DFT results

[DFT-PBEsol] AgMgRhH₆ (F4̄3m) (remark: without LO-TO splitting): maximum zone-center phonon frequency (no LO-TO splitting) = 1956 cm^-1
[DFT (r2SCAN)] Y₃Zn₂In (P4/mmm) (remark: without LO-TO splitting): maximum zone-center phonon frequency (no LO-TO splitting) = 154 cm^-1
[r2SCAN+D3(BJ)] Ga₃AlP₂As₂ (Pmm2), at 0.5 GPa (remark: without LO-TO splitting): maximum zone-center phonon frequency (no LO-TO splitting) = 437 cm^-1
[optB88-vdW] CaPbScIn (F4̄3m) (remark: without LO-TO splitting): maximum zone-center phonon frequency (no LO-TO splitting) = 168 cm^-1
[DFT (r2SCAN)] Al₃PAsSb (P3m1) (remark: without LO-TO splitting): maximum zone-center phonon frequency (no LO-TO splitting) = 433 cm^-1
[MACE-MPA-0 (machine-learned potential)] Mg₂RuIn (P6₃/mmc) (remark: without LO-TO splitting): maximum zone-center phonon frequency (no LO-TO splitting) = 263 cm^-1
[DFT (r2SCAN)] cristobalite-type boron arsenate (remark: without LO-TO splitting): maximum zone-center phonon frequency (no LO-TO splitting) = 983 cm^-1
[WC] Mg₆Al₂N (Fm3̄m), cell parameters taken from Mg₆In₂N (remark: without LO-TO splitting): maximum zone-center phonon frequency (no LO-TO splitting) = 435 cm^-1
[DFT-PBEsol] Au₄AgIn (C2/m) (remark: without LO-TO splitting): maximum zone-center phonon frequency (no LO-TO splitting) = 158 cm^-1
[DFT (LDA)] TiCu2Ir (Fm-3m) (remark: without LO-TO splitting): maximum zone-center phonon frequency (no LO-TO splitting) = 237 cm^-1
[DFT-PBEsol] Sn₃Pb₃S₂Se₄ (C2) (remark: without LO-TO splitting): maximum zone-center phonon frequency (no LO-TO splitting) = 200 cm^-1
[EAM (force field)] CuAl (Pm3̄m), +2.4% (001) biaxial strain (remark: without LO-TO splitting): maximum zone-center phonon frequency (no LO-TO splitting) = 341 cm^-1
[DFT-PBEsol] Na₂LiInBr₂Cl₄ (P1), +1.6% uniaxial strain parallel to [100] (remark: without LO-TO splitting): maximum zone-center phonon frequency (no LO-TO splitting) = 271 cm^-1
[r2SCAN+D3(BJ)] CsRbTlInO4 (P2/m) (remark: without LO-TO splitting): maximum zone-center phonon frequency (no LO-TO splitting) = 478 cm^-1
[DFT-PBEsol] SrFeCoSi₂ (I4̄m2), under biaxial strain of +2.25% in the (001) plane, other dimensions fixed (remark: without LO-TO splitting): maximum zone-center phonon frequency (no LO-TO splitting) = 395 cm^-1
[DFT-PBEsol] BaMgAu (P6̄m2) (remark: without LO-TO splitting): maximum zone-center phonon frequency (no LO-TO splitting) = 227 cm^-1
[DFT (LDA)] SeOF₂ (selenium oxydifluoride) (P1) (remark: without LO-TO splitting): maximum zone-center phonon frequency (no LO-TO splitting) = 876 cm^-1
[DFT (r2SCAN)] Ti2WAl (P4/mmm) (remark: without LO-TO splitting): maximum zone-center phonon frequency (no LO-TO splitting) = 318 cm^-1
[PET-MAD-S 1.6+D3(BJ) (machine-learned potential)] BiAsTe₂S (P2/m) (remark: without LO-TO splitting): maximum zone-center phonon frequency (no LO-TO splitting) = 249 cm^-1
[DFT (r2SCAN)] YCd₂AsO₆ (R3) (remark: without LO-TO splitting): maximum zone-center phonon frequency (no LO-TO splitting) = 740 cm^-1
[DFT-PBEsol] Pt₂IrSi₃ (P4/mmm) (remark: without LO-TO splitting): maximum zone-center phonon frequency (no LO-TO splitting) = 325 cm^-1
[DFT (r2SCAN)] GaNbO₄ (gallium niobate) (F4̄3m) (remark: without LO-TO splitting): maximum zone-center phonon frequency (no LO-TO splitting) = 1031 cm^-1
[DFT-PBEsol] CsRbAgSb (Ama2), +1.5% (001) biaxial strain (remark: without LO-TO splitting): maximum zone-center phonon frequency (no LO-TO splitting) = 188 cm^-1
[DFT-PBEsol] ZrNi₂Ge (P6₃/mmc) (remark: without LO-TO splitting): maximum zone-center phonon frequency (no LO-TO splitting) = 258 cm^-1